Crystal & Space group & Method & Remark & Excess enthalpy over a mechanical mixture of P4/mmm MoCo and P4/mmm MnCo [meV/atom] & Polycrystalline Poisson's ratio ν (Hill average) & Longitudinal wave speed c$_{L}$ in a polycrystal [km/s] & Transverse sound velocity v$_{t}$ of the polycrystalline aggregate [km/s] & Debye temperature derived from elastic moduli [K] \\
\hline
Mn3MoCo4 & I4/mmm & DFT-PBEsol & doubtful & -29.34 & 0.249 & 6.780 & 3.921 & 583.1 \\